DFT results

gas-phase reaction RhH(PF3)4 → RhH(PF3)3 + PF3 | ωB97M-V//PBE0-D3(BJ) (remark: not checked against measurements) | molar reaction enthalpy at 298 K 123.5 kJ mol⁻¹
AlCl3 adsorbed on chlorinated α-Al2O3(0001), with 5.1 terminal Cl and 5.1 bridging OH per nm², not dissociated, surface concentration 0.73E14 cm-2 | rev-vdW-DF2//r²SCAN+rVV10 (remark: not checked against measurements) | E(adsorbate/surface) − E(surface) − ½E(Al₂Cl₆) 0.03 eV
orthorhombic (Pca2_1) Hf₀.₅Zr₀.₅O₂(001) ferroelectric capacitor with Mo(110) electrodes at zero bias, ordered-alloy slab of 8 cation planes, bcc Mo strained to fit the slab, abrupt single-domain approximation, polarization with respect to cubic fluorite, 1/6 O introduced per terminating cation at the upper interface | TASK on r²SCAN+rVV10 geometries (remark: not checked against measurements; such voltages were far off in lab checks, mostly with the wrong sign) | built-in bias Vbi (TE minus BE electron barrier, D = 0) -0.10 V
a-La₂O₃ on a-SiO₂, O atom (bonded to 1 Si at 1.61 Å and 2 La at 2.59 to 2.63 Å; 0.6 Å into the amorphous La2O3 from the interface) in a stack | PBEsol ΔSCF on HSE06 geometries (remark: atoms' shifts narrowly missed their lab check; one small model of the interface) | ΔEB(O 1s) referenced to the average line position inside the a-La₂O₃ layer 1.45 eV | O 1s binding-energy shift in the initial-state approximation, referenced to the mean line inside the amorphous La₂O₃ layer 0.52 eV | final-state contribution to the O 1s core-level shift relative to the mean line inside the amorphous La₂O₃ 0.93 eV
otherwise H-covered Ge(001) with a (2×1) reconstruction, reaction C2H4(g) → C2H4* (addition to dangling bonds; one C atom bonds to each site) at the two atoms of one dimer (bare Ge and bare Ge), 2.56 nm² supercell | transition-state theory on rev-vdW-DF2//r²SCAN+rVV10 (remark: r2SCAN+rVV10 missed its lab check on barriers) | decadic logarithm of the rate per available site in 1/s, from the gas phase over the barrier, at 1 Torr and 300 °C 3.6 | decadic logarithm of the rate per available site in 1/s, from the gas phase over the barrier, at 1 Torr and 400 °C 3.3 | decadic logarithm of the rate per available site in 1/s, from the gas phase over the barrier, at 1 Torr and 500 °C 3.2 | log10 of the rate coefficient in s⁻¹ for crossing the barrier out of the adsorbed state at 300 °C 9.8 | log10 of the rate coefficient in s⁻¹ for crossing the barrier out of the adsorbed state at 400 °C 10.1 | log10 of the rate coefficient in s⁻¹ for crossing the barrier out of the adsorbed state at 500 °C 10.4
polar orthorhombic (Pca21) Hf0.5Zr0.5O2 with Sr on 3.12% of the cation sites and compensating vacancies on 1.56% of the O sites, (111) film at 0% biaxial strain, one quasi-random Zr16Hf15SrO63 cell, single domain, axis 1 the long one and 3 along the polarization as counted from fluorite | DFT-LDA (remark: not checked against measurements) | elastic stiffness coefficient c44 (Voigt notation) 87 GPa | elastic stiffness coefficient c55 (Voigt notation) 88 GPa | elastic stiffness coefficient c66 (Voigt notation) 122 GPa
TiSi in Pnma, Ti vacancy | r²SCAN (remark: this method missed its lab check on diffusion in compounds) | migration energy along a 3.53 eV | activation energy for diffusion along a (formation + migration), stoichiometric crystal at 300 °C 5.84 eV | Em along b 3.05 eV | activation energy for diffusion along b (formation + migration), stoichiometric crystal at 300 °C 5.37 eV | migration energy along the c axis 3.53 eV | defect formation energy plus migration barrier along the c axis, stoichiometric crystal at 300 °C 5.84 eV
amorphous SiO₂ surface bearing 4.1 OH groups per nm², tetrakis(tert-butoxo)hafnium adsorbed on a full inhibitor layer of butylphosphonic acid (bound by BuPO3H2 + OH* → PC4H10O3* + H2O; 3.4 per nm²), 1.45 nm² surface unit cell, gas-phase pressure of 10 Pa | transition-state theory on HSE06-D3(BJ)//r²SCAN+rVV10 (remark: not checked against measurements; crowded by its periodic images; one patch of a glass that a learned potential made; the slab has a lower form; with estimated vibrations) | log10 of the equilibrium fractional coverage by the intact molecule at 250 °C, ignoring reactions -8.4
amorphous HfO₂ bearing 6.7 OH groups per square nanometer, surface Hf atom (bonded to 6 O, and to P of the adsorbate; 3.3 Å below the adsorbate-free surface's top heavy atom) beside intact adsorbed PH3, surface concentration Γ = 0.84 nm⁻² | PBEsol ΔSCF on r²SCAN+rVV10 geometries (remark: its lab check passed, but had no case like this; one small patch, and a learned potential made the glass; less sure for a transition metal in a compound) | XPS chemical shift of Hf 4f7/2 from the substrate component 0.21 eV
clean Ru(0001), reaction SiH3(NiPr2) → SiH2(NiPr2)* + H* (SiH3(NiPr2) = (diisopropylamino)silane) at a full inhibitor layer of (dimethylamino)trimethylsilane (bound by SiMe3(NMe2) → SiC5H14N* + ½ H2; 1.9 per nm²), surface cell area 1.57 nm² | optB88-vdW//r²SCAN+rVV10 (remark: not checked against measurements; other bonds change too; the inhibitors move aside, over an unknown barrier) | transition-state energy relative to the separated reactants -1.97 eV | E(adsorbed products) − E(separated reactants) -2.15 eV
an isolated pair of neutral Mo and Cd atoms, lowest electronic state found, the interaction energy over the bare nuclei's repulsion | scalar-relativistic r²SCAN (remark: not checked against measurements) | Coulomb screening factor for atoms 1.4 Å apart 0.00212 | Coulomb screening factor for atoms 1.5 Å apart 0.00156 | Coulomb screening factor for atoms 1.6 Å apart 0.00114 | Coulomb screening factor for atoms 1.8 Å apart 0.000611 | Coulomb screening factor for atoms 2 Å apart 0.000299 | Coulomb screening factor for atoms 2.2 Å apart 0.000126
Mo((CH3)3CN)2(N(CH3)2)2 adsorbed on Mo(110) | detailed balance with unit sticking on rev-vdW-DF2 (remark: this method missed its lab check on binding energies) | log10(kd/s⁻¹) for desorption at 200 °C -26.5 | log10(kd/s⁻¹) for desorption at 300 °C -17.8 | log10(kd/s⁻¹) for desorption at 400 °C -11.6
4H-silicon carbide, Pb incorporated on the C sublattice, 4H polytype, C(h) site, q = 0 | r²SCAN | distance of the lead atom from its nominal lattice position 0.02 Å
AlMe3 adsorbed on AlN(10-10), with one NH2 on each top Al and one H on each top N, coverage 1.08 per nm², intact | RPBE-D3//r²SCAN+rVV10 (remark: not checked against measurements) | binding energy relative to ½ Al2Me6(g) (negative = more stable than the free dimer) -0.91 eV
amorphous In-Ga-Zn oxide (In:Ga:Zn = 3:1:1), In atom (bonded to 5 O; 3.75 Å from the defect) at an O vacancy (charge +2; the missing O was bonded to 1 In and 3 Zn; nearest metals Zn at 2.2 Å, Zn at 2.6 Å, In at 2.7 Å, Zn at 2.7 Å and Zn at 3.3 Å) | r²SCAN (remark: such values missed their lab check, which had only other elements; a learned potential made the glass) | ¹¹⁵In NQCC (C_Q) 191 MHz | asymmetry ηQ of the quadrupole coupling tensor 0.63
fluorite calcium fluoride, Ti incorporated on the Ca sublattice | r²SCAN | Bader charge on Ti for defect charge state q = +2 2.57 e | Bader charge on Ti for defect charge state q = +1 2.22 e | Bader charge on Ti for defect charge state q = 0 1.67 e | Bader charge on Ti for defect charge state q = -2 0.58 e
β-Si3N4(0001) with 6.0 NH2 and 6.0 NH per nm², surface N atom (bonded to 3 Si, and to Hf of the adsorbate; 1.2 Å below the adsorbate-free surface's top heavy atom) beside the adsorbed product of the step N-H* + N-Hf(NMe2)3* → (N)2Hf(NMe2)2* + HNMe2 (earlier: Hf(NMe2)4 binds at N-H and loses NMe2 as HNMe2), coverage 0.67 per nm² | HSE06 ΔSCF on r²SCAN+rVV10 geometries (remark: its lab check passed, but had no case like this; the product may have lower forms) | N 1s core-level binding energy (CLBE, from the surface's pre-adsorption vacuum level, aligned to one measured peak) 400.78 eV | XPS chemical shift of N 1s from the substrate component 0.35 eV
gaseous (CF3)2CFC(O)CF2 | ωB97M-V//ωB97X-D3(BJ) (remark: not checked against measurements) | EA_ad 2.57 eV
gas-phase dissociative electron attachment e⁻ + SeCl(NMe2) → Se(NMe2)⁻ + Cl | ωB97M-V//ωB97X-D3(BJ) (remark: not checked against measurements) | Eth (thermochemical, 0 K) 1.15 eV
anatase-phase TiO₂, epitaxial (001) film, -1% in-plane biaxial strain, I41/amd symmetry | r²SCAN+rVV10 (remark: not checked against measurements) | VBM O fraction 0.98 | fraction of Ti character at the bottom of the conduction band 0.98
clean TiN(100) surface, ordered monolayer of the carboxylic acid C9H18O2 (R-COOH → RCOO* + ½ H2, R = octyl), 2-molecule cell, 4.48 molecules/nm² | BEEF-vdW on rev-vdW-DF2 geometries (remark: not checked against measurements) | reaction energy per molecule relative to the uncoated surface and gas-phase molecules (negative = favorable) -2.63 eV | bare-surface work function Φ0 3.14 eV
hexagonal La2O3 in P-3m1, interstitial H next to interstitial H, charge -1, spin 1/2, about C2 symmetry, nucleus: La with 7 O at 2.35 to 2.76 Å, 4.81 Å from the atom with the most spin, mean of 2 alike | PBEsol on HSE06 geometries (remark: this charge is never the stable one) | Voronoi spin population of the atom 0.005 electrons
bare Au(111), ordered monolayer of the thiol C7H8S (R-SH → RS* + ½ H2, R = benzyl), 3.92 molecules per nm², 2 per cell | r²SCAN+rVV10 on rev-vdW-DF2 geometries (remark: not checked against measurements; without the herringbone reconstruction) | bare-surface work function Φ0 5.30 eV
gaseous Zn(MeCp)2, name: bis(methylcyclopentadienyl)zinc | binary-encounter-Bethe (BEB) theory on Hartree-Fock orbitals with an ωB97M-V threshold (remark: not checked against measurements) | ⟨σ_ion v⟩ for Maxwellian electrons at kT_e = 2 eV 1.6e-15 m³/s | ⟨σ_ion v⟩ for Maxwellian electrons at kT_e = 3 eV 9.2e-15 m³/s | ⟨σ_ion v⟩ for Maxwellian electrons at kT_e = 5 eV 4.7e-14 m³/s | ⟨σ_ion v⟩ for Maxwellian electrons at kT_e = 10 eV 2.2e-13 m³/s
random substitutional Au₀.₉₁₇Sn₀.₀₈₃ alloy with the fcc structure | r²SCAN | unit cell parameter a 4.160 Å | Au-Au bond length (average) 2.937 Å | mean Au-Sn bond distance 2.964 Å | Sn-Sn bond length (average) 3.144 Å
single K atom on freestanding monolayer 1H-WS₂ with one W and its six coordinating S atoms removed | r²SCAN+rVV10 (remark: this method missed its lab check; the empty opening is metastable) | E_sheet + E_free atom − E_sheet+atom at the most stable site 3.53 eV | saddle-point energy for passing through, measured from the free-atom limit -2.12 eV | formation energy at the most stable site, referenced to bulk K -2.61 eV | saddle-point energy for K permeation through the sheet, relative to bulk K -1.20 eV | energy at the most stable site relative to an adatom on the pristine sheet -2.05 eV | energy difference between the penetration transition state and an adatom on the pristine sheet, positive if the transition state is higher -0.64 eV
gas-phase dissociation ReO3Me → ReO2Me + O | B2GP-PLYP-D3(BJ)//ωB97X-D3(BJ) (remark: not checked against measurements) | BDE at 0 K 6.75 eV
clean GaN(0001)-2×2 with Ga adatoms, neutral Si atom on Ga's site, 1.05 nm² cell | r²SCAN+rVV10 (remark: the polar slab has an unscreened field) | mean length of the Si atom's bonds to the host (in an adatom's place) 2.46 Å | mean length of the Si atom's bonds to the host (in the top atomic layer (a site that bears an adatom)) 1.96 Å | mean length of the Si atom's bonds to the host (in the top atomic layer (a threefold site)) 1.79 Å | bond length averaged over all bonds from a third-atomic-layer Si atom to the host lattice 1.77 Å | mean length of the Si atom's bonds to the host (in the fifth atomic layer) 1.77 Å
AlHCl₂* → AlHCl* + Cl* on Rh(111) | rev-vdW-DF2 (remark: this method missed its lab check) | barrier height from the adsorbed reactant to the transition state 0.17 eV | Ea,app (from the gas-phase reactant) -2.69 eV
a 5-atom Cu cluster on bare ZrN(100), lowest form found, unreacted with the surface | RPBE (remark: the same calculation in r2SCAN+rVV10 missed its lab check; the flat form isn't level) | −E_form per atom of the adsorbed cluster, relative to isolated adatoms (positive = stable) 0.47 eV | energy per atom above the bulk-metal reference 0.76 eV | cohesive energy per atom of the adsorbed cluster, including its bonding to the surface, vs. free atoms (positive = bound) 2.28 eV | reaction energy for dissociation into adsorbed fragments of 3 and 2 atoms 1.36 eV
the gas-phase dissociative electron attachment e⁻ + Ta(SiCl3)Cl4 → Ta(SiCl3)Cl3 + Cl⁻ | ωB97M-V//ωB97X-D3(BJ) (remark: not checked against measurements) | Eth (thermochemical, 0 K) 0.11 eV
amorphous In-Ga-Zn oxide (In:Ga:Zn = 2:3:1), O atom (bonded to 2 In and 1 Ga; 2.84 Å from the defect) at interstitial H (charge -1; as H on metal; nearest metals In at 1.8 Å, In at 2.1 Å, Ga at 2.9 Å, In at 3.0 Å and Ga at 3.4 Å) | HSE06 on r²SCAN geometries (remark: such values missed their lab check; a learned potential made the glass; usually not the lowest form at this charge; the sign means little, as η is near 1) | ¹⁷O quadrupole coupling C_Q (eQV_zz/h) -4.21 MHz